Computed values

Formula  Symmetry  System  Theory  Remark  Result
gold copper germanide (Au8CuGe2)  C2/m  -  HSE06  -  electronic DOS in a window of about ±0.4 eV centered on the Fermi energy 0.250 states/eV per atom
hafnium tin selenide (Hf2SnSe6)  C2/m  isolated sheet, 1 layer  SevenNet-0 (machine-learned potential)  doubtful: it includes the strain energy of another functional's geometry  heat of formation -1.03 eV/atom
intermetallic Zr3CoBi (001) surface  P21/m  13.9 Å film  AM05  -  electronic DOS in a window of about ±0.2 eV centered on the Fermi energy 0.960 states/eV per atom
Cs2TcBr4I2 (100) surface  I4/mmm  15.5 Å film  HISS  -  computed VBM–CBM gap 0.00 eV
lanthanum rhodium palladium phosphide (LaRhPdP2)  -  slab model of the (100) surface, about 8 Å thick (on the ordered crystal's own axes)  PBEsol  -  computed VBM–CBM gap 0.00 eV
Mg3Y3CuZn2  P-62m  -  r2SCAN+SOC  -  electronic DOS in a window of about ±0.2 eV centered on the Fermi energy 0.767 states/eV per atom
Ni4GeSi3  Pmn21  (100) surface, 8.3 Å film  r2SCAN  -  E_vac − EF 4.84 eV
intermetallic BaSrAg8Zn2  P-6m2  -  HSE06  -  shear sound speed (polycrystalline) 1.707 km s⁻¹; Debye characteristic temperature from elastic data 202.2 K
MgHg3S3Se (11-20) surface  R3m  8.3 Å film  r2SCAN  -  γ_surf 0.28 J/m2
intermetallic VAu (100) surface  P21/m  5.5 Å film  r2SCAN  -  γ_surf 1.39 J/m2
intermetallic Sc4RuAg3 (110) surface  P4/mmm  6.9 Å film  HSE06  -  computed VBM–CBM gap 0.00 eV
NaPrS2  R-3m  -  r2SCAN+rVV10  -  magnetic moment per atom 0.50 μ_B/atom
TiNb3Ni4  I4mm  -  PET-OMat-S (machine-learned potential)  -  heat of formation -0.21 eV/atom
RbGeF2Cl (010) surface  P21/m  9.0 Å film  PBEsol  -  VBM depth below vacuum 5.64 eV
intermetallic Y2RhNiAl (100) surface  Imm2  8.2 Å film  mBEEF  -  electronic DOS in a window of about ±0.2 eV centered on the Fermi energy 0.793 states/eV per atom
intermetallic Sr3Pd2Sn3  C2/m  -  PBEsol  -  electronic DOS in a window of about ±0.2 eV centered on the Fermi energy 0.502 states/eV per atom; Voigt–Reuss–Hill shear modulus 23.61 GPa; polycrystalline Young's modulus (Hill) 60.16 GPa; Voigt-Reuss-Hill Poisson ratio ν_VRH 0.274; vL (polycrystal) 3.459 km s⁻¹; shear sound speed (polycrystalline) 1.930 km s⁻¹